{"formula": "Hg5CdS4Te2", "sg": "P3m1, no. 156", "case": "ε_[11-20] = +3%, uniaxial", "xc": "PBEsol", "cell volume per atom [Å³ per atom]": 28.3}
{"formula": "CdB2SiO6", "sg": "R-3, no. 148", "xc": "G0W0+BSE", "index of refraction n at a wavelength of 589 nm accounting for electron-hole attraction": 1.805}